First-principles data

hydroxylated monoclinic HfO₂(1̄11) slab carrying 2.3 bridging and 2.3 terminal OH groups per square nanometer, gain peak (mostly the O-H stretch of weakly hydrogen-bonded OH bonded to two Hf) in the infrared difference spectrum (after less before, reacting groups only, field normal to the surface, 20 cm-1 line width) of the step OH* + aniline → NHPh* + H2O, in-plane cell area of 1.3 nm²
functional: r2SCAN+rVV10
remark: such values missed their lab check in r2SCAN+rVV10; the product may have lower forms
harmonic wavenumber: 3588 cm-1

α-quartz SiO2 in P3221, C on Si's site next to Ga on Si's site, charge -1, C1 symmetry, local vibrational mode: the highest of 5, mainly a stretch of O-C
functional: HSE06 at r2SCAN's lattice
remark: its lab check passed, but had no case like this; may lie within the host's longitudinal optical band
harmonic wavenumber: 1275 cm-1

β-Si₃N₄(0001) with surface densities of 6.0 nm⁻² for NH₂ and 6.0 nm⁻² for NH, band of the Si-N stretch of NH2 bonded to Hf and Si (mixed with the motion of the slab's own bonds; 4 modes per cell) at the reacting site after the step N-H* + Hf(OMe)4 → N-Hf(OMe)3* + MeOH, in-plane cell area of 1.5 nm²
functional: rev-vdW-DF2
remark: such values missed their lab check in r2SCAN+rVV10; the product may have lower forms
harmonic wavenumber (intensity-weighted mean): 798 cm-1

otherwise H-terminated Si(001)-2×1, band of the C-C stretch of CH bonded to C and Si (one mode per cell) at the reacting site after the step C2H2(g) → C2H2* (at the two atoms of one dimer (bare Si and bare Si)), in-plane cell area of 2.4 nm²
functional: rev-vdW-DF2
remark: the product may have lower forms
harmonic wavenumber: 1450 cm-1

hydroxylated α-Al₂O₃(0001) (15.3 bridging OH/nm²), band of the O-H stretch of weakly hydrogen-bonded OH bonded to two Al (2 modes per cell) at the reacting site after the step O-H* + O-MoF5* → (O)2MoF4* + HF (earlier: MoF6 binds at O-H and loses F as HF), in-plane cell area of 1.4 nm²
functional: rev-vdW-DF2
remark: such values missed their lab check in r2SCAN+rVV10; the product may have lower forms
harmonic wavenumber (intensity-weighted mean): 3662 cm-1